Calculated properties

Ga3InSbAs3 (Pm); PBEsol+D3(BJ) (remark: doubtful: it includes the strain energy of another functional's geometry); E_f: -0.16 eV per atom
InCu2Ta (Fm-3m); OFR2; E_f: 0.18 eV per atom
Ba4N2FCl (R-3m); r2SCAN; E_f: -1.78 eV per atom
In2Zn2NiPdTi2 (P-4m2); r2SCAN+rVV10; E_f: -0.31 eV per atom